* EuBa2I6 (P-62m): HSE calculated band gap E_g 2.8 eV
* C5H11O6P (P-1): HSE calculated band gap E_g 7.1 eV
* IrZnSr2O6 (P-1): HSE calculated band gap E_g 1.7 eV
* SnAu14Pd (Amm2): r²SCAN calculated band gap E_g 0.0 eV